Computed values

formula, symmetry, functional, ΔH_f [eV/atom]
GaTi3, "Pmmn, No. 59", HSE, -0.3